First-principles data

compound; case; functional; remark; stable charge state across the Si0.5Ge0.5 band gap [e]
Ge dangling bond (backed by two Si and one Ge) with N in place of the Ge near the interface of SiO2 on relaxed Si0.5Ge0.5(001); at a depth of 0.9 Å in the Si0.5Ge0.5 from interface 1; HISS; "one site in one model; shallow levels aren't counted"; 0.00